Simulation summary

We ran GGA-PBEsol on a (110) superlattice of rock-salt MgO and ZnO (3 and 1 cation planes in turn, stress-free, space group Pmmm, pseudocubic axes a ≤ b) (remark: the same calculation in r2SCAN+rVV10 missed its lab check) and found that its a-axis soft-mode frequency is 146 cm^-1, its soft-mode frequency along the b axis is 146 cm^-1, its soft-mode frequency along the c axis is 201 cm^-1, its soft-mode dielectric strength normalised to the sum over all polar phonons (E ∥ a) is 0.13, its proportion of the ionic dielectric response along b arising from the soft phonon is 0.13 and its soft-mode fraction of the ionic dielectric tensor component ε_ion,cc is 0.13.

When Ar in an interstitial position (Ar_i) in corundum-type gallium oxide is calculated with r²SCAN, the argon Bader net charge at a total defect charge of +3 is 0.01 e, the argon Bader net charge at a total defect charge of +2 is -0.01 e and the argon Bader net charge at a total defect charge of 0 is -0.07 e.

When Hf on Al's site next to a vacancy of O in alpha-Al2O3 in R-3c (charge -1, spin 1, about C1 symmetry, nucleus: Al with 5 O at 1.88 to 2.02 Å, 3.02 Å from the atom with the most spin) is calculated with r2SCAN on HSE06 geometries (remark: the ground state is unsure), the ²⁷Al nuclear quadrupole coupling constant (NQCC) is -5.70 MHz and the ∫(ρ↑ − ρ↓) dV over the atom's Voronoi cell is 0.092 electrons.

We ran HSE on interstitial B in alpha-quartz SiO2 in P3221 (net spin 1 μB at charge 0 and 0 μB at charge -1, in a metastable form at charge 0) (remark: one charge is never the lowest (negative U)) and found that its mass-weighted atomic displacement between the relaxed 0 and -1 charge states is 7.10 amu^½ Å and its largest shift in atomic position between the relaxed 0 and -1 charge states is 1.29 Å.